Calculations on bismuth antimonide (BiSb) [F-43m] with PET-OMat-S (machine-learned potential) yield a formation energy of 0.26 eV per atom.
With RPBE, we obtain for WNiGe [P4/nmm] (remark: doubtful: it includes the strain energy of another functional's geometry) a formation energy of 0.06 eV per atom.
Calculations on Co2 In1 Nd2 [Pbam] with DFT-PBE yield a formation energy of -0.20 eV per atom.
With DFT-PBEsol, we obtain for Al2 As3 Ga4 P3 [Pm] a formation energy of -0.40 eV per atom.
With DFT-PBEsol, we obtain for CoNi3Ge4 [Pm] a formation energy of -0.37 eV per atom.
With DFT-PBEsol, we obtain for coesite (silicon(IV) oxide) [C2/c] a formation energy of -2.75 eV per atom. When it is measured, the formation enthalpy is -907.6 kJ/mol (coesite, 298 K).
Calculations on Rb2Cd2Cl3I3 [P-4m2] with PET-OMat-S (machine-learned potential) yield a formation energy of -1.27 eV per atom.
With PET-OMat-S (machine-learned potential), we obtain for Al1 As2 Ga2 Sb1 [P3m1] a formation energy of -0.28 eV per atom.
Calculations on Cr3 O14 Sr5 V2 [P1] with PBE+U yield a formation energy of -2.82 eV per atom.
With PET-OMat-S (machine-learned potential), we obtain for ordered HgS<sub>0.125</sub>Se<sub>0.5</sub>Te<sub>0.375</sub> [P3m1] a formation energy of -0.15 eV per atom.
With DFT-PBEsol, we obtain for In1 Li2 Mg1 [Fm-3m] a formation energy of -0.25 eV per atom.
With DFT-r2SCAN, we obtain for ordered In<sub>1.5</sub>Al<sub>0.5</sub>O<sub>3</sub> [R3] (remark: doubtful: it includes the strain energy of another functional's geometry) a formation energy of -2.18 eV per atom.
Calculations on Mn3 O6 Ti1 [R3] with PBE+rVV10L (remark: doubtful: it includes the strain energy of another functional's geometry) yield a formation energy of -2.09 eV per atom.
Calculations on ordered Zr<sub>0.5</sub>Ti<sub>0.5</sub>SSe [Pm] with PBE+D3(BJ) yield a formation energy of -1.38 eV per atom.
Calculations on As1 Ga6 Sb5 [P3m1] with DFT (LDA) yield a formation energy of -0.14 eV per atom.
Calculations on Al1 Ga1 O3 [Cm] with SevenNet-l3i5 (machine-learned potential) yield a formation energy of -2.42 eV per atom.